Compound & Space group & Method & Remark & Zr₂Ru₃NiSi₃–Zr₂Ru₃NiGe₃ mixing energy (Amm2 endmembers as reference) [meV atom⁻¹] \\
\hline
Zr₂Ru₃NiSi₂Ge & Amm2, no. 38 & HSE06 & doubtful: the cell and its end members may not have kept one structure & 24.98 \\